Calculated properties

| Formula | Space group | Case | Functional | Remark | Result |
|---|---|---|---|---|---|
| W | Im-3m | in shear on (123) along [-1-11], other stresses relaxed | r²SCAN | - | volume change (at 1.4% shear strain) 0.0 %; volume change (at 3.5% shear strain) 0.0 %; volume change (at 7% shear strain) 0.2 %; volume change (at 10.5% shear strain) 0.4 %; volume change (at 14% shear strain) 0.7 %; volume change (at 17.5% shear strain) 1.1 % |
| amorphous In-Ga-O with In:Ga = 3:1 | - | O atom (bonded to 4 In; 3.44 Å from the defect) at an O vacancy (charge 0; the missing O was bonded to 3 In; nearest metals In at 1.8 Å, In at 2.2 Å, In at 2.3 Å, In at 2.8 Å and Ga at 3.8 Å) | LAK on r2SCAN geometries | such values missed their lab check; a learned potential made the glass | quadrupole coupling C_Q of ¹⁷O 3.17 MHz |